Compound	Space group	Case	Method	Remark	Result	experiment
HfSnS₂Te₂	P2/m	isolated sheet, 2-layer slab	r2SCAN+D3(BJ)	-	average nearest-neighbor distance 2.658 Å; thickness d from the bottommost to the topmost atom 10.29 Å; average interlayer spacing 6.547 Å	-
niobium monoxide	-	slab model of the (110) surface, around 10 angstroms thick, outermost niobium swapped out for tungsten	PBEsol	-	workfunction 4.20 eV	-
Pt₇Ge	Fm3̄m	neutral Ge_Pt defect (next to 12 Pt), 32-atom supercell, Pt-rich conditions	PET-MAD-S 1.6 (machine-learned potential)	-	E_form 0.20 eV	-
2H-gallium arsenide	-	Hf_Ga defect, 4.17% Hf doping	HSE06	-	computed widest band gap in the vicinity of the Fermi level 1.398 eV; computed occupied-unoccupied gap 0.000 eV	undoped GaAs (ZnS type, F-43m): band gap = 1.35 eV (298 K)
La8Sn5P	I-4	neutral La vacancy (9-fold site), 28-atom cell, from the pure elements	r2SCAN+SOC	doubtful: it includes the strain energy of another functional's geometry	E_form 2.46 eV	-
ordered Sn₀.₇₅Ge₀.₂₅SSe	P2/m	-	HSE06+D3(BJ)	-	computed widest band gap in the vicinity of the Fermi level 1.215 eV; computed occupied-unoccupied gap 1.215 eV	-
Sr₆Y₃CdAg₅	Pmc2₁	dopant pair: middle	r2SCAN+D3(BJ)-ATM	doubtful: it includes the strain energy of another functional's geometry	pairwise interaction energy ΔE_int (positive = repulsive) -0.044 eV	-
MnRuNiGa	F4̄3m	neutral Ru_Ga defect, 32-atom supercell	r2SCAN	-	mean density of states in a window of roughly ±0.4 eV centred on EF 0.479 states/eV per atom; degree of spin polarisation around EF 59.85 %; net spin magnetisation per cell 37.02 μ_B; largest on-site spin moment 3.613 μ_B	-
ScPdIn2	Cmcm	-	HSE06	-	mean density of states in a window of roughly ±0.2 eV centred on EF 0.329 states/eV per atom	-
lanthanum aluminum germanide	P6₃/mmc	Hf_La defect (site 1 of 2), 1 out of 12	rVV10	doubtful: it includes the strain energy of another functional's geometry	energy of substitution 2.17 eV	-
RhGa₄	P4̄2₁c	-	PBEsol	-	computed electronic band gap 0.00 eV	-
Ba2Mg2Sb3	P-1	neutral H interstitial, 28-atom cell	LDA	doubtful	net spin magnetisation per cell 0.425 μ_B; largest on-site spin moment 0.117 μ_B	-
In₃PAsSb	P4̄m2	neutral Va_P defect (site 1 of 2), 24-atom supercell, elemental reference states	r2SCAN	-	E_form 2.04 eV	-
Sn₅Se₅S	C2/m	-	PBEsol	-	Debye temperature from elastic constants 211.5 K	-
Pt₄AuCu	P4/mmm	neutral Au_Pt defect (next to 4 Cu and 8 Pt), 24-atom supercell	PBEsol	-	mean density of states in a window of roughly ±0.4 eV centred on EF 1.031 states/eV per atom	-
galena (lead(II) sulfide)	Fm3̄m	Ru_Pb defect, 1 out of 16	HSE06	-	computed occupied-unoccupied gap 0.529 eV	-